We ran GFN1-xTB (tight binding) on SiSn (P63mc) and found that its lowest zone-center optical phonon frequency (negative if imaginary) is 24.85 cm^-1.